Computed values

Crystal	Symmetry	System	Theory	Remark	Result
low quartz SiO2(10-10) with 7.6 vicinal hydroxyls per nm²	-	intact adsorbed AlMe3, 0.76 nm⁻² coverage	r2SCAN on r2SCAN+rVV10 geometries	-	vacuum-level shift upon adsorption (vs. the adsorbate-free surface) 0.21 eV
wurtzite aluminum nitride	-	complex formed by a silicon-for-aluminum substitution and a vacancy on the nitrogen sublattice (Si_Al–V_N), charge -1, Cs symmetry, local vibrational mode: the highest of 2, mostly of atoms other than the defect's Si, in a phonon gap	r2SCAN meta-GGA	-	fractional contribution to the mode's kinetic energy from the larger contributor of 2 nitrogen atoms 1.86 Å from the defect's silicon 0.27; proportion of the vibrational mode's kinetic energy carried by an N neighbour 1.86 Å away from the Si of the defect (lesser share of 2 such neighbours) 0.11; fraction of the mode's kinetic energy on a nearby N atom (larger contribution of 2 such atoms) 0.08; fraction of the mode's kinetic energy on a nearby N atom (smaller contribution of 2 such atoms) 0.06; mode kinetic energy fraction on the defect Si 0.05
amorphous Ga-Zn mixed oxide with a molar Ga-to-Zn ratio of 1:1	-	11 O atoms (those within 4 Å of the defect) at an O vacancy (charge 0; the missing O was bonded to 4 Zn; nearest metals Zn at 1.8 Å, Zn at 1.8 Å, Zn at 1.9 Å, Zn at 3.0 Å and Ga at 3.3 Å)	r2SCAN meta-GGA	not checked against measurements; a learned potential made the glass	mean O 1s ΔBE (initial state, same atoms, defective minus defect-free) -0.05 eV
solid Fe(C5H4Cl)2 (C5H4Cl has SMILES Clc1cc[cH-]c1)	-	C2/c molecular crystal with 2 formula units in the primitive unit cell	PBE0-D4//rev-vdW-DF2	the same calculation in rev-vdW-DF2 missed its lab check on differences between like compounds; melting and decomposition are ignored; this method overstates metal-organics' vapor pressures, on average over tenfold	log10(p_vap/Pa) at 25 °C 1.3; log10(p_vap/Pa) at 50 °C 2.4; log10(p_vap/Pa) at 100 °C 4.2; log10(p_vap/Pa) at 150 °C 5.6; sublimation temperature at 1 Torr vapor pressure 316 K
alpha-aluminum oxide	R-3c, No. 167	complex formed by a hafnium-for-aluminum substitution and a vacancy on the aluminum sublattice (Hf_Al–V_Al), lowest-energy structure taken separately for each charge	DD-r2SCAN	the supercell may bias an open shell's anisotropy; not checked against measurements	lowest principal elastic dipole moment at charge -1 and EF = Ev (positive sign: defect expands the lattice) 15.6 eV; P2 (principal elastic dipole components ordered P1 ≤ P2 ≤ P3, positive = expansive), q = -1, EF = E_VBM 21.8 eV; elastic dipole tensor, max. principal value (q = -1, EF at VBM, > 0 for expansion) 30.2 eV
H-decorated O vacancy near the interface of amorphous HfO2 on amorphous Al2O3	-	within non-crystalline HfO2, 0.9 Å from interface no. 1	r2SCAN meta-GGA	one site in one model; the glass itself may hold the carrier; includes a wider rearrangement of the stack; its depth differs with its charge; the same calculation in HSE06 missed its lab check	(+1/-1) charge transition level above the VBM of amorphous HfO2 3.74 eV
In-Ga-Zn oxide (amorphous, 5:1:3 metal atomic ratio)	-	In atom (bonded to 5 O and 1 H; to 6 O without the defect; 1.93 Å from the defect) at interstitial H (charge -1; as H on metal; nearest metals In at 1.8 Å, In at 1.9 Å, Zn at 2.8 Å, Ga at 2.9 Å and Zn at 3.2 Å)	LAK on r2SCAN geometries	such values missed their lab check, which had only other elements; a learned potential made the glass; usually not the lowest form at this charge	QCC C_Q for In-115 170 MHz
bare zinc-blende ZnS(110)	-	C atom (bonded to H and 2 C; one of 3 alike) of intact adsorbed pyridine, 0.82 nm⁻² coverage	HSE06 ΔSCF on r2SCAN+rVV10 geometries	its lab check passed, but had no case like this; less sure, as electrons probably drifted into a level that the hole pulls down	C 1s core-level binding energy (CLBE, from the surface's pre-adsorption vacuum level, aligned to one measured peak) 290.88 eV
elementary step HCOOH* → COOH* + H* on N(CH3)2-covered Mo(110) with 2.7 preadsorbed N(CH3)2 per nm²	-	surface cell area 1.12 nm²	harmonic transition-state theory on optB88-vdW//rev-vdW-DF2	the same calculation in rev-vdW-DF2 missed its lab check on clean surfaces' barriers; any barrier to entering the layer is left out	log10 of the reactive sticking coefficient at 300 °C, neglecting site blocking by the layer 0.0
Au atom dissolved interstitially in amorphous HfSiO4	-	Fermi energy at midgap	HSE06 on r2SCAN geometries	not checked against measurements; a learned potential made the glass	lowest-energy charge state 1 e
gas-phase insertion Ti(CH3)2Cp2 + SiH2 → Ti(SiH2CH3)(CH3)Cp2	-	-	ωB97X-D3(BJ)	-	entropy of reaction at 298 K and 1 bar -163.0 J/(mol K); reaction zero-point energy change ΔE_ZPE 18.6 kJ mol⁻¹
elementary step CH3OH* → CH2OH* + H* on C2H5-covered Ru(0001) with 5.9 preadsorbed C2H5 per nm²	-	surface cell area 1.02 nm²	harmonic transition-state theory on r2SCAN+rVV10//rev-vdW-DF2	the same calculation in rev-vdW-DF2 missed its lab check on clean surfaces' barriers; the barrier may be too high, as the path starts above the reactants' lowest state	log₁₀ of the forward rate constant kf (s⁻¹) at 200 °C 0.8; log₁₀ of the forward rate constant kf (s⁻¹) at 300 °C 2.7; log₁₀ of the forward rate constant kf (s⁻¹) at 400 °C 4.0; log10 kb (s⁻¹ per site, unit coverages) at 300 °C 4.9; log10 of the reactive sticking coefficient at 300 °C, neglecting site blocking by the layer -9.6
5-coordinate surface site on α-AlF3(01-12)	-	reaction Al* + 3 F* + 2 Hacnac(g) → Al vacancy + AlF(acnac)2(g) + 2 HF(g) (acnac = 4-iminopent-2-en-2-olate) at a top Al atom (originally bonded to 5 F), 1.92 nm² surface cell	ωB97M-V//r2SCAN+rVV10	r2SCAN+rVV10 missed its lab check on which materials etch	overall reaction energy per atom removed 4.57 eV
gaseous AlH3(C2H4)	-	name: (ethylene)trihydridoaluminium	binary-encounter-Bethe (BEB) theory on Hartree-Fock orbitals with an ωB97M-V threshold	this method missed its lab check	total electron-impact ionization cross section at the peak 9.69 Å²
antiparallel MgBr2/ZrSe2 heterobilayer with AbC AcB stacking (MgBr2 on top)	-	atomic planes listed from the bottom, A/B/C for anions, layers strained to share one in-plane unit cell	HSE06 on r2SCAN+rVV10 geometries	not checked against measurements	valence band maximum at the Γ point with respect to the top-surface vacuum level -6.132 eV; contribution of layer 1 from the bottom to the valence band maximum 100 %; contribution of layer 2 from the bottom to the valence band maximum 0.00 %; vacuum-aligned CBM at M (top-side vacuum reference) -4.896 eV; contribution of layer 1 from the bottom to the conduction band minimum 100 %; contribution of layer 2 from the bottom to the conduction band minimum 0.00 %
Cl diffusion along the coincidence interface of Cu(001) with TiN(001)	-	near-coincidence 13:9 cell, rotated through 33.7°, TiN layer under 1.5% and 1.5% in-plane strain	DFT (PBEsol)	the same calculation in r2SCAN missed its lab check; an idealized interface	E(substitutional Cl) − E(most stable Cl state there) 0.05 eV; E(Cl_Cu + V_Cu pair) − E(most stable Cl state there) 0.00 eV; energy penalty for Cl as an interstitial or interstitialcy relative to its most stable state there 0.57 eV
Co monomer on Ta(110) with a quarter of the first-layer atoms replaced by Ir	-	-	DFT (PBEsol)	not checked against measurements; the added element's arrangement is assumed	lowest-barrier direction's hop activation energy 0.792 eV; Ea for exchange with a surface atom 0.638 eV
4H-silicon carbide	-	palladium-for-carbon substitution (Pd_C), 4H phase, 1×10^20 cm^-3 neutral defects on hexagonal C sites, average over crystal directions	r2SCAN + T-matrix and Boltzmann transport	this method missed its lab check	lattice thermal conductivity (T = 300 K, boundary mean free path Λb = 20 nm) 23.4 W m⁻¹ K⁻¹; lattice thermal conductivity (T = 300 K, boundary mean free path Λb = 100 nm) 45.9 W m⁻¹ K⁻¹; lattice thermal conductivity (T = 300 K, boundary mean free path Λb = 1000 nm) 70.2 W m⁻¹ K⁻¹
polar orthorhombic (Pca21) ZrO2 with Gd on 12.5% of the cation sites and F on 6.25% of the anion sites	-	zero stress, single Zr28Gd4O60F4 SQS, homogeneous polarization switching via Pbcm, O ions crossing the cation planes	r2SCAN+rVV10	this method missed its lab check; real films switch at far lower fields	intrinsic Ec from the steepest slope of the path (forward) 13.6 MV/cm; theoretical intrinsic coercivity from the steepest slope of the polarization-reversal path, backward 13.4 MV/cm
Ir(111)-(2×2)-O (θ = 1/4, fcc sites)	-	Cl atom (bonded to Ge; 4.0 Å above the adsorbate-free surface's top heavy atom) of intact adsorbed GeCl4, 0.98 nm⁻² coverage	PBEsol ΔSCF on r2SCAN+rVV10 geometries	not checked against measurements; at best metastable, as a reacted form is lower	ΔBE(Cl 2p3/2) vs. Cl bonded to Ge in GeCl4(g) (adsorbate-free surface work function Φ added) -2.71 eV
a single Co adatom on Al(111) with Ru in a quarter of its top layer	-	-	transition-state theory on RPBE	not checked against measurements; the adatom is metastable, as it's lower once it enters or rearranges the surface; functionals disagree on its spin; the added element's arrangement is assumed; the prefactor is assumed, and may be tenfold off; only a scale, as the barrier is under 3 kT	rate constant kex(400 °C) per path for exchange with a surface atom 1.3e+12 s⁻¹
gas-phase ion-pair formation e⁻ + ZrCl4(NCMe) → ZrCl4⁻ + MeCN⁺ + e⁻	-	NCMe: acetonitrile	CCSD(T)//ωB97X-D3(BJ)	not checked against measurements	thermochemical reaction threshold ΔE(0 K) 11.29 eV
sublimation 1/2 Ti2(thd)2(OiPr)6(s) → TiC20H40O5(g)	-	molecular crystal, space group P-1, 1 formula unit per primitive cell, hypothetical, built from the Hf analogue's crystal structure with Hf swapped out, one ordered configuration of a disordered crystal	PBE0-D4//rev-vdW-DF2	the same calculation in rev-vdW-DF2 missed its lab check on differences between like compounds	sublimation energy at 0 K without ZPE 133.4 kJ mol⁻¹; subl. enthalpy (298 K) 129.4 kJ mol⁻¹
interstitial Cu at the (11-21) twin boundary in WC-type TaN	-	one solute atom per 0.66 nm²	DFT (PBEsol)	not checked against measurements	effect of solute on work of separation, per solute atom, Rice-Wang (positive = cohesion-enhancing, negative = embrittling), ground-state solute site on either fracture surface -3.76 eV